Computed values

r2SCAN+rVV10 predicts that a Te-for-Al substitution (Te_Al) in rhombohedral BiAlO3 (substitution level 1/8) has a ΔE_sub of 9.89 eV.
PBEsol gives a Mn-for-vanadium substitution (Mn_V) in A15 V3Co (substitution level 1/24) a ΔE_sub of 0.15 eV.
r2SCAN+SOC gives a C-for-N substitution (C_N) (site 2 of 2) in tantalum tungsten nitride TaWN (P31m) (substitution level 1/9) a ΔE_sub of 0.48 eV.
PBEsol predicts that a N-for-P substitution (N_P) (site 1 of 2) in GaAlPSb (Pm) (substitution level 1/8) has a ΔE_sub of 0.52 eV.
HSE06 predicts that Hf substituting for Pb in tetragonal PbTiO3 (P4mm) (1 in 8) (remark: doubtful: it includes the strain energy of another functional's geometry) has a ΔE_sub of -2.13 eV.
PET-MAD-S 1.6 (machine-learned potential) predicts that a B-for-N substitution (B_N) in calcium nickel nitride CaNiN (P4_2/mmc) (substitution level 1/8) has a ΔE_sub of 2.82 eV.
r2SCAN gives a Sn-for-In substitution (Sn_In) (site 1 of 3) in indium gallium aluminum phosphide In3GaAl3P7 (R3m) (substitution level 1/9) a ΔE_sub of 1.62 eV.
BEEF-vdW predicts that an In-for-Ga substitution (In_Ga) (site 2 of 2) in Ti12ZnGa3 intermetallic (P4/mmm) (substitution level 1/6) (remark: doubtful: it includes the strain energy of another functional's geometry) has a ΔE_sub of 0.98 eV.
PBEsol predicts that a Ta-for-Ti substitution (Ta_Ti) in Ti2W intermetallic (P-3m1) (substitution level 1/36) has a ΔE_sub of -0.05 eV.
HSE06 predicts that an In-for-Ag substitution (In_Ag) in AgCu2 intermetallic (Fd-3m) (substitution level 1/8) (remark: doubtful: it includes the strain energy of another functional's geometry) has a ΔE_sub of -0.34 eV.
PBEsol predicts that substitutional Na on the Sc site (15-fold site) in hexagonal Sc₅Ge₃ (scandium germanide) (P6₃/mcm, #193) (on 1 of 20 sublattice sites) has a ΔE_sub of 2.08 eV.
r2SCAN+rVV10 gives V substituting for Ti in Ti2In5 (P4/mbm) (1 in 8) a ΔE_sub of 0.88 eV.